[PBEsol on HSE06 geometries] beta-Ga2O3 [C2/m, No. 12], Li–N defect pair (Li_i–N_O), charge +1, spin 1/2, on the O site with 3 Ga at a mean 1.87 Å, about C1 symmetry, nucleus: N with 3 Ga at 1.89 to 1.95 Å, part of the defect and with the most spin: isotropic ¹⁴N hyperfine coupling a = 26.2 MHz, axial ¹⁴N hyperfine coupling b (A∥ = a + 2b) = 37.5 MHz, quadrupole coupling eQVzz/h of ¹⁴N = 3.51 MHz, net spin on the atom (in its Voronoi cell) = 0.803 electrons
[r2SCAN on HSE06 geometries] HfZrO4 [Pc, No. 7], N–N defect pair (N_O–N_O), polar orthorhombic phase, Hf and Zr in alternate (001) planes, charge -1, spin 1/2, on the O site with 2 Hf and 1 Zr at a mean 2.11 Å and the O site with 2 Hf and 2 Zr at a mean 2.19 Å, about C1 symmetry, nucleus: N with 2 Zr at 2.09 to 2.20 Å and 2 Hf at 2.11 to 2.18 Å, part of the defect, 2.84 Å from the atom with the most spin (remark: this charge is never the stable one; in a test radical the isotropic part was over 25% off the all-electron value): isotropic ¹⁴N hyperfine coupling a = 7.98 MHz, axial ¹⁴N hyperfine coupling b (A∥ = a + 2b) = 3.95 MHz
[DD-PBE0 on HSE06 geometries] w-AlN, N–Ge defect pair (N_i–Ge_Al), charge -1, spin 1/2, about Cs symmetry, nucleus: N with 1 N at 1.47 Å, 1 Ge at 1.79 Å and 3 Al at 2.02 to 2.18 Å, part of the defect, 1.79 Å from the atom with the most spin (remark: this charge is never the stable one): isotropic ¹⁴N hyperfine coupling a = -4.42 MHz, axial ¹⁴N hyperfine coupling b (A∥ = a + 2b) = 0.29 MHz, quadrupole coupling eQVzz/h of ¹⁴N = 5.36 MHz, net spin on the atom (in its Voronoi cell) = -0.008 electrons
[r2SCAN on HSE06 geometries] β-Si3N4, interstitial Ag, charge 0, spin 1/2, about C3h symmetry, nucleus: N with 3 Si at 1.73 to 1.74 Å, 5.98 Å from the atom with the most spin, mean of 6 alike (remark: in a test radical the isotropic part was over 25% off the all-electron value): isotropic ¹⁴N hyperfine coupling a = 1.41 MHz, axial ¹⁴N hyperfine coupling b (A∥ = a + 2b) = 0.08 MHz
[DD-PBE0 on HSE06 geometries] Si2N2O [Cmc21, No. 36], P–F defect pair (P_Si–F_O), charge -1, spin 1/2, about C1 symmetry, nucleus: N with 2 Si at 1.66 to 1.67 Å and 1 P at 2.13 Å, 2.13 Å from the atom with the most spin (remark: this charge is never the stable one): isotropic ¹⁴N hyperfine coupling a = 63.2 MHz, axial ¹⁴N hyperfine coupling b (A∥ = a + 2b) = 5.50 MHz, quadrupole coupling eQVzz/h of ¹⁴N = -1.89 MHz, net spin on the atom (in its Voronoi cell) = 0.127 electrons
[PBEsol on HSE06 geometries] wurtzite GaN [P63mc], Cd on Ga's site next to interstitial F, charge -1, spin 1/2, about C1 symmetry, nucleus: N with 4 Ga at 1.94 to 1.96 Å, 2.78 Å from the atom with the most spin: isotropic ¹⁴N hyperfine coupling a = 8.64 MHz, axial ¹⁴N hyperfine coupling b (A∥ = a + 2b) = 5.30 MHz, quadrupole coupling eQVzz/h of ¹⁴N = 0.27 MHz, net spin on the atom (in its Voronoi cell) = 0.102 electrons
[r2SCAN on HSE06 geometries] c-BN, S–O defect pair (S_N–O_N), charge +1, spin 1/2, about Cs symmetry, nucleus: N with 4 B at 1.55 to 1.57 Å, 3.68 Å from the atom with the most spin, mean of 2 alike (remark: this charge is never the stable one; in a test radical the isotropic part was over 25% off the all-electron value): isotropic ¹⁴N hyperfine coupling a = 9.85 MHz, axial ¹⁴N hyperfine coupling b (A∥ = a + 2b) = 0.38 MHz
[PBEsol on HSE06 geometries] diamond (C), N–Mg defect pair (N_C–Mg_C), charge +1, spin 1, about C3v symmetry, nucleus: N with 3 C at 1.49 Å and 1 Mg at 1.80 Å, part of the defect, 3.02 Å from the atom with the most spin: isotropic ¹⁴N hyperfine coupling a = -1.01 MHz, axial ¹⁴N hyperfine coupling b (A∥ = a + 2b) = -0.02 MHz, quadrupole coupling eQVzz/h of ¹⁴N = -6.63 MHz, net spin on the atom (in its Voronoi cell) = 0.002 electrons
[PBEsol on HSE06 geometries] ferroelectric orthorhombic HfO2, N–N defect pair (N_O–N_O), charge -1, spin 1/2, on the O site with 3 Hf at a mean 2.10 Å and the O site with 4 Hf at a mean 2.18 Å, about C1 symmetry, nucleus: N with 3 Hf at 2.10 to 2.17 Å, part of the defect and with the most spin (remark: this charge is never the stable one; the electron may be partly the host's own): isotropic ¹⁴N hyperfine coupling a = 15.1 MHz, axial ¹⁴N hyperfine coupling b (A∥ = a + 2b) = 31.7 MHz, quadrupole coupling eQVzz/h of ¹⁴N = 5.34 MHz, net spin on the atom (in its Voronoi cell) = 0.715 electrons
[DD-PBE0 on HSE06 geometries] bixbyite In2O3 [Ia-3], N on O's site, charge +2, spin 1/2, about C1 symmetry, nucleus: N with 1 O at 1.39 Å and 3 In at 2.29 to 2.32 Å, part of the defect and with the most spin: isotropic ¹⁴N hyperfine coupling a = 25.5 MHz, axial ¹⁴N hyperfine coupling b (A∥ = a + 2b) = 33.4 MHz, quadrupole coupling eQVzz/h of ¹⁴N = -6.54 MHz, net spin on the atom (in its Voronoi cell) = 0.642 electrons
[r2SCAN on HSE06 geometries] theta-Al2O3, vacancy–N defect pair (V_Al–N_O), charge +3, spin 1/2, on the Al site with 4 O at a mean 1.77 Å and the O site with 3 Al at a mean 1.83 Å, about Cs symmetry, nucleus: N with 3 O at 1.32 to 1.34 Å, part of the defect and with the most spin (remark: in a test radical the isotropic part was over 25% off the all-electron value): isotropic ¹⁴N hyperfine coupling a = 135 MHz, axial ¹⁴N hyperfine coupling b (A∥ = a + 2b) = 30.9 MHz
[DD-PBE0 on HSE06 geometries] monoclinic ZrO2 [P21/c], Cl on O's site next to N on O's site, charge +1, spin 1/2, on the O site with 3 Zr at a mean 2.09 Å and the O site with 3 Zr at a mean 2.09 Å, about C1 symmetry, nucleus: N with 3 Zr at 2.16 to 2.23 Å, part of the defect and with the most spin (remark: this charge is never the stable one): isotropic ¹⁴N hyperfine coupling a = 16.9 MHz, axial ¹⁴N hyperfine coupling b (A∥ = a + 2b) = 36.3 MHz, quadrupole coupling eQVzz/h of ¹⁴N = 6.18 MHz, net spin on the atom (in its Voronoi cell) = 0.851 electrons
[PBEsol on HSE06 geometries] zinc-blende GaAs [F-43m], N on As's site next to Si on Ga's site, charge 0, spin 1/2, about Cs symmetry, nucleus: N with 1 Si at 1.83 Å and 3 Ga at 2.14 to 2.16 Å, part of the defect, 1.83 Å from the atom with the most spin (remark: this charge is never the stable one; probably depends on the cell's size): isotropic ¹⁴N hyperfine coupling a = 124 MHz, axial ¹⁴N hyperfine coupling b (A∥ = a + 2b) = 0.27 MHz, quadrupole coupling eQVzz/h of ¹⁴N = 0.41 MHz, net spin on the atom (in its Voronoi cell) = 0.058 electrons